| compound | space group | functional | result |
|---|---|---|---|
| TaNb3As4 | C2 | DFT (r2SCAN) | average distance between Ta and its 6 nearest neighbours 2.623 Å; average distance between Nb and its 6 nearest neighbours 2.626 Å |
| NbTaV | Imma | DFT (r2SCAN) | average distance between Ta and its 6 nearest neighbours 2.647 Å |